Simulation summary

- fluorinated (010)-oriented beta-phase Ga$_2$O$_3$, fluorine areal density 11.6×10¹⁴ cm⁻², ligand transfer F* + Hhfac → hfac* + HF, which hands hfac to a top Ga atom (originally bonded to 3 F and 2 O), 1.37 nm² slab cell: r2SCAN+rVV10 (remark: the surface is metastable, as it has a lower form) O-Ga separation at the saddle point (bond formed in the reaction) 1.95 Å, H-F separation at the saddle point (bond formed in the reaction) 1.03 Å, H-O separation at the saddle point (bond broken in the reaction) 1.38 Å, minimum possible magnitude of the TS imaginary frequency 107 cm-1